| crystal | symmetry | case | theory | remark | result |
|---|---|---|---|---|---|
| Ra2SrOsO6 | I4/m | 189Os Mössbauer spectrum | r²SCAN | - | signed quadrupole coupling constant (QCC) of Os -8.51 mm/s; electric field gradient V_zz at Os -11.9 ×10²¹ V/m²; quadrupole asymmetry parameter for osmium 0.03 |
| FeSbO4 (iron antimonate) | I-4m2 | - | r2SCAN + SOC | - | m_orb(Fe) for M ∥ c 0.018 μB; Fe orbital moment for magnetization along [110] 0.015 μB |
| Rb2LaOsO6 | Fm-3m | - | HSE06 | - | magnitude of the largest Os magnetic moment within atomic spheres 0.51 μB |
| VCrMn2 | P4/mmm | - | r2SCAN + SOC | - | m_orb(Cr) for M ∥ c -0.015 μB; m_orb(Mn) for M ∥ c 0.008 μB; orbital moment of Cr for a-axis magnetisation -0.015 μB; orbital moment of Mn for a-axis magnetisation 0.008 μB |
| Au4BiSb | F-43m | 197Au Mössbauer effect | r²SCAN | - | Mössbauer quadrupole splitting of gold -2.96 mm/s; electric field gradient V_zz at Au -27.9 ×10²¹ V/m²; quadrupole asymmetry parameter for gold 0.00 |
| Bi(0001) on Sr2TiO4(001) (K2NiF4 structure) | - | - | r2SCAN+rVV10 | - | interfacial distance 2.61 angstrom |
| rhombohedral LaCuO2(01-12) on top of tetragonal BiOBr(001) | - | - | r2SCAN+rVV10 with HSE06 band edges | this method missed its lab check | conduction-band edge of the film above that of the substrate 3.27 eV |
| Cs2Hg2NiBr8 | C2/m | - | r2SCAN+U+rVV10 shifted to the HSE06 gap | - | refractive index along the b axis at 589 nm 1.90; index of refraction at 589 nm for light polarized 18° from the c-axis 1.92; refractive index at 589 nm for light polarized at 35° to a 2.14 |